Calculated properties

| Crystal | Space group | Case | Method | Remark | Result |
|---|---|---|---|---|---|
| MnCo4Pd | P3m1 | - | MACE-MPA-0 (machine-learned potential) | - | cell volume per atom 12.1 Å³/atom |
| Sr6AlGaO2 | P4/mmm | P4/mmm order with 33% unlike pairs | DFT (r2SCAN) | - | cell volume per atom 27.2 Å³/atom |
| Pu3Ge | P4mm | - | rev-vdW-DF2 | - | mean density of states in a window of roughly ±0.4 eV centred on E_F 2.880 states/eV per atom; largest single-site spin moment (m_max) 4.875 Bohr magnetons |
| PtNi2 | P-3m1 | - | DFT-PBEsol | - | cell volume per atom 12.3 Å³/atom |
| TiSnPtTe6 | Cm | -1.2% biaxial strain in the (010) plane | r²SCAN+rVV10 | - | maximum first-shell Sn–neighbour separation r_max 2.946 angstrom; ε_zz (z normal to the (010) plane) 0.544 % |
| ordered Ta0.5Nb0.5NiSi | Pmn2_1 | at 8 GPa | vdW-DF-cx | - | mean density of states in a window of roughly ±0.4 eV centred on E_F 0.573 states/eV per atom |
| ReFe2Si | Fm-3m | - | DFT (r2SCAN) | - | cell volume per atom 11.9 Å³/atom |
| Mg3CdZn3O7 | R3m | - | MS1 | doubtful: it includes the strain energy of another functional's geometry | formation energy from the elements -1.91 eV per atom |
| TaW2C | Cmmm | - | hybrid DFT (HSE06) | - | mean density of states in a window of roughly ±0.2 eV centred on E_F 0.448 states/eV per atom; avg. Fermi velocity v_F 4.712 10⁵ m/s |
| CsTaCl3 | P6_3/mmc | - | DFT (r2SCAN) | - | formation energy from the elements -1.44 eV per atom |
| PbGe2Si5 | Pmm2 | at 6 GPa | DFT (r2SCAN) | - | calculated band gap 0.00 eV |
| CdZn3S4 | I-42m | - | hybrid DFT (HSE06) | - | cell volume per atom 21.2 Å³/atom |
| PdCu6Ge | P-6m2 | - | DFT (r2SCAN) | - | lattice parameter along the a axis 5.202 angstrom; c-axis length 4.231 angstrom; crystallographic density D_x 9.386 g cm⁻³; ⟨d_NN⟩ 2.566 angstrom |
| C8H6F3NO | P-1 | at 3 GPa | r²SCAN+D3(BJ) | without LO-TO splitting | highest-frequency Γ mode without LO–TO splitting 3461 cm⁻¹ |
| ordered BBr1.5I1.5 | Pm | at 2 GPa | BLYP+D3(BJ) | - | cell volume per atom 28.3 Å³/atom |
| CsPdAu3C6N6 | P312 | - | DFT (LDA) | doubtful: it includes the strain energy of another functional's geometry | formation energy from the elements 0.39 eV per atom |